Compound	Space group	System	Functional	Calculated lowest direct band-gap energy E_dir [eV]
Cs2AuSb	Cmcm	-	evGW0@r2SCAN	2.162
C6H4BrNO	P21/c	pressurized to 4 GPa	MGGAC	3.092
CaAu2GeS2Se2	C2	+1.2% biaxial strain in the (100) plane	PBE0	2.753
RbBrF2	R-3m	-	hybrid DFT (HSE06)	4.550